{"formula": "Ag14Hg6TcSi7O28", "sg": "C2", "xc": "r2SCAN", "remark": "the magnetic order is undecided", "magnetic moment [μB/atom]": 0.07}
{"formula": "Ag2S", "sg": "Pn-3m", "xc": "HSE06", "calculated energy gap [eV]": 2.60, "experiment": "Ag2S (α): band gap = 0.9 eV (bulk, approximate)"}
{"formula": "Zr6TaIn3C6Bi2", "sg": "P-3m1", "xc": "r²SCAN+rVV10", "magnetic moment [μB/atom]": 0.00}
{"formula": "CaThSi2", "sg": "C2/c", "xc": "r2SCAN", "calculated density [g/cm3]": 5.68, "formation energy ΔEcp relative to the most competing phases [meV atom⁻¹]": 58, "energy of cohesion [eV atom⁻¹]": 4.95, "N(EF) [per eV per atom]": 0.48}